At the r2SCAN level, monoclinic Sn2Ag2SiGeSe8 (C2, No. 5) ((010) in-plane biaxial strain of -1%) shows a density of states within about 0.4 eV of the Fermi energy of 0.362 states/eV per atom, an energy relative to the unstrained structure of 0.243 meV atom⁻¹ and an average of the two in-plane principal stresses (tension taken as positive) of -0.134 GPa.
According to PBEsol, orthorhombic RhHfP (Pnma, No. 62) has a density of states within about 0.4 eV of the Fermi energy of 0.225 states/eV per atom.